[GGA-PBEsol] monoclinic Cd1 Pb3 Se2 Te2 (P21/m), 2/2 superlattice: formation energy from the elements = -0.42 eV/atom
[GGA-PBEsol] cubic tantalum (Im-3m): D(E) averaged from about 0.4 eV below to about 0.4 eV above E_F = 1.274 states/eV per atom, orientationally averaged unscreened plasma frequency = 9.073 eV, mean ρ_0 × λ over crystal directions = 4.137 10⁻¹⁶ Ω m² [experiment: plasma energy 6.2 eV]
[GGA-PBE] trigonal As1 Ga3 Sb2 (P3m1): volume = 27.9 Å3/atom
[PET-OMAD-S (machine-learned potential)] trigonal C1 N1 Nb1 Ti1 (P3m1): incompressibility = 263 GPa